InN [P6̄m2, #187] by AM05 -> DOS within ~0.2 eV of E_F 0.233 states/eV per atom, ⟨v_F⟩ 3.843 10⁵ m/s, E − E_WZ 506.9 meV/atom
SnTe [R-3m], on the lattice of GeTe by WC (remark: doubtful) -> DOS within ~0.2 eV of E_F 0.113 states/eV per atom
Ba2SnPbO6 [P4/mmm] by DFT-r2SCAN (remark: doubtful) -> DOS within ~0.2 eV of E_F 0.023 states/eV per atom
Cl₂MoN₂Ta [P6̄m2, #187] by DFT-PBE -> DOS within ~0.2 eV of E_F 0.684 states/eV per atom
NiSc2O4 [I4/mmm] by DFT-r2SCAN -> DOS within ~0.2 eV of E_F 0.093 states/eV per atom, spin polarisation near the Fermi level -4.60 %, maximum site-projected spin moment 1.581 Bohr magnetons
MgPbS₂ [P6̄m2, #187] by r2SCAN+rVV10 -> DOS within ~0.2 eV of E_F 0.147 states/eV per atom
Pt₃S₂Se₄ [Cm, #8] by MS2 -> DOS within ~0.2 eV of E_F 0.114 states/eV per atom
TaNbN [P4/nmm] by DFT-r2SCAN -> DOS within ~0.2 eV of E_F 0.549 states/eV per atom
hexagonal Ag₂O [P3̄m1, #164], +4.5% (0001) biaxial strain, out-of-plane dimension fixed by PBEsol+SOC -> DOS within ~0.2 eV of E_F 0.649 states/eV per atom, ⟨v_F⟩ 3.512 10⁵ m/s
Ag₂Ni₃Sn₂ [Cm, #8], -1.5% isotropic strain within the (010) plane by DFT-PBE -> DOS within ~0.2 eV of E_F 0.605 states/eV per atom
RhRu₂Ta [P4/mmm, #123] by BLYP -> DOS within ~0.2 eV of E_F 0.947 states/eV per atom, ⟨v_F⟩ 4.820 10⁵ m/s
NiPt₂Si₄Ti [Pm, #6], +2.4% isotropic strain within the (010) plane by DFT-PBE -> DOS within ~0.2 eV of E_F 0.641 states/eV per atom, strain energy 8.489 meV/atom, mean in-plane normal stress in the tension-positive convention 3.274 GPa
Hf3VWC5 [R3m] by AM05 -> DOS within ~0.2 eV of E_F 0.326 states/eV per atom
CGeNb₂ MAX phase [P6₃/mmc, #194] by LAK -> DOS within ~0.2 eV of E_F 0.329 states/eV per atom
Co₂GaLiO₄ [C2/m, #12], +1% isotropic strain within the (001) plane by DFT-r2SCAN (remark: doubtful) -> DOS within ~0.2 eV of E_F 0.052 states/eV per atom
Al₄La [I4/mmm, #139], with the lattice vectors of SrAl₄ by PBE+D3(BJ) -> DOS within ~0.2 eV of E_F 0.516 states/eV per atom
Ba₂MoO₆Ti [Fm3̄m, #225], with the lattice vectors of Pb₂TiMoO₆ by optB88-vdW -> DOS within ~0.2 eV of E_F 0.338 states/eV per atom
Si₂TaTi [P6̄m2, #187] by DFT-PBEsol -> DOS within ~0.2 eV of E_F 0.419 states/eV per atom, ⟨v_F⟩ 6.582 10⁵ m/s, Hill shear modulus 65.75 GPa, Young's modulus (Voigt–Reuss–Hill average) 174.7 GPa, C11 204.4 GPa, C12 146.3 GPa
ReSe₄Ti [P6̄m2, #187] by vdW-DF-cx -> DOS within ~0.2 eV of E_F 0.742 states/eV per atom, maximum site-projected spin moment 0.002 Bohr magnetons
Ni₂Sb₂SrTi [R3m, #160] by DFT-PBEsol -> DOS within ~0.2 eV of E_F 0.324 states/eV per atom
Se₄SnV [P3̄m1, #164] by PBE+D3(BJ) -> DOS within ~0.2 eV of E_F 0.442 states/eV per atom, spin polarisation near the Fermi level 69.42 %, maximum site-projected spin moment 1.325 Bohr magnetons
Bi₂FeO₆Ru [R3, #146] by LDA (VWN) -> DOS within ~0.2 eV of E_F 0.724 states/eV per atom, spin polarisation near the Fermi level 25.45 %, maximum site-projected spin moment 3.527 Bohr magnetons
AuCsO₂ [P6₃/mmc, #194] by WC -> DOS within ~0.2 eV of E_F 0.432 states/eV per atom
L11 PdPt [R3̄m, #166] by DFT-r2SCAN -> DOS within ~0.2 eV of E_F 1.772 states/eV per atom, ⟨v_F⟩ 3.515 10⁵ m/s
BiIn₃Se₂Te₄ [Imm2, #44] by DFT-r2SCAN (remark: doubtful) -> DOS within ~0.2 eV of E_F 0.446 states/eV per atom
NbO₄Ti [Cmmm, #65], +1.12% shear deformation between [001] and [010] by DFT (LDA) -> DOS within ~0.2 eV of E_F 0.561 states/eV per atom
TaNbC2 [P-6m2] by DFT (LDA) -> DOS within ~0.2 eV of E_F 0.445 states/eV per atom
Ge₄NiRu [R3̄m, #166], -1% isotropic strain within the (101̄0) plane by DFT-r2SCAN -> DOS within ~0.2 eV of E_F 0.432 states/eV per atom, strain energy 1.469 meV/atom, mean in-plane normal stress in the tension-positive convention -1.299 GPa
PdPtSi [P6₃/mmc, #194] by optB88-vdW -> DOS within ~0.2 eV of E_F 0.467 states/eV per atom
C54 Si₂Ti by DFT-r2SCAN -> DOS within ~0.2 eV of E_F 0.339 states/eV per atom
Pd2Si [P63/mmc], at 20 GPa by AM05 -> DOS within ~0.2 eV of E_F 0.387 states/eV per atom
Fe₂Ni [Cmme, #67] by WC -> DOS within ~0.2 eV of E_F 1.074 states/eV per atom, spin polarisation near the Fermi level 3.49 %, maximum site-projected spin moment 2.329 Bohr magnetons